First-principles data

L10 NiFe, (101) surface, 10.3 Å film | PBEsol (remark: doubtful: it includes the strain energy of another functional's geometry) | surface formation energy 2.5 J/m^2
rhombohedral RbYS2 in R-3m, (11-20) surface, 8.2 Å film | MACE-MPA-0 (machine-learned potential) | surface formation energy 0.6 J/m^2